## C5 Ti1 Zr4(110) slab [I4/mmm], 4.6 Å thick layer
DFT-HSE06 results
remark: doubtful: it includes the strain energy of another functional's geometry
surface energy per unit area: 1.69 J/m2

## Al1 Pt1 Y1(010) slab [Pnma], 6.6 Å thick layer
DFT-PBEsol results
surface energy per unit area: 1.64 J/m2

## Ge2 Ni1 Ti1(100) slab [P4/nmm], 3.7 Å thick layer
DFT-HSE06 results
remark: doubtful: it includes the strain energy of another functional's geometry
surface energy per unit area: 1.26 J/m2

## Al3 As2 Ga1 Sb2(11$\bar{2}$0) slab [P3m1], 4.2 Å thick layer
DFT-HSE06 results
surface energy per unit area: 0.47 J/m2

## Ca4Sn2N [I41/amd], (001) surface, 14.3 Å film
HSEsol results
remark: doubtful: it includes the strain energy of another functional's geometry
surface energy per unit area: 0.64 J/m2

## Al1 N2 Sc1(11$\bar{2}$0) slab [P3m1], 5.0 Å thick layer
DFT-PBEsol results
surface energy per unit area: 1.75 J/m2

## Hg1 Te3 Zn2(100) slab [I$\bar{4}$m2], 6.6 Å thick layer
HSE12 results
remark: doubtful: it includes the strain energy of another functional's geometry
surface energy per unit area: 0.25 J/m2

## TiTaMo2 [Cmcm], (010) surface, 8.9 Å film
DFT-PBEsol results
surface energy per unit area: 2.62 J/m2

## L12 CrPt3 [Pm-3m], (111) surface, 6.7 Å film
DFT-PBEsol results
surface energy per unit area: 2.15 J/m2

## Pd4 Zn5 Zr1(110) slab [P4/mmm], 8.7 Å thick layer
DFT-HSE06 results
remark: doubtful: it includes the strain energy of another functional's geometry
surface energy per unit area: 1.32 J/m2

## Bi4 S5 Se1(010) slab [C2/m], 6.1 Å thick layer
DFT-r2SCAN results
surface energy per unit area: 0.33 J/m2

## Mo3 Nb4 V2(10$\bar{1}$0) slab [P$\bar{3}$m1], 7.8 Å thick layer
HISS results
remark: doubtful: it includes the strain energy of another functional's geometry
surface energy per unit area: 2.99 J/m2

## B2 Gd1 Ru2(001) slab [Fddd], 9.7 Å thick layer
PET-OMat-S (machine-learned potential) results
surface energy per unit area: 2.37 J/m2

## Ni1 Sc3 Zn2(110) slab [P4/mmm], 9.1 Å thick layer
DFT-PBEsol results
surface energy per unit area: 1.44 J/m2

## Ba2CuGe2O7 [P-421m], (100) surface, 12.7 Å film
DFT-r2SCAN results
surface energy per unit area: 1.52 J/m2

## Ir4 Ni1(10$\bar{1}$1) slab [R$\bar{3}$m], 4.6 Å thick layer
r²SCAN+rVV10 results
surface energy per unit area: 3.35 J/m2